Compound	System	Method	Remark	Core-level C 1s binding energy (from the vacuum level of the adsorbate-free surface, calibrated to one measured line) [eV]
α-quartz SiO2(0001) with 9.7 geminal silanols per nm²	C atom (in C12H33HfN4; bonded to 2 H, N and C; C-N 1.45 Å, C-C 1.53 Å; one of 3 alike) of reacted Hf(NEtMe)4 (turned into C12H33HfN4 (with H from the slab, on O)), coverage 0.70 per nm²	HSE06 ΔSCF on r2SCAN+rVV10 geometries	its lab check passed, but had no case like this; other products may be lower	290.68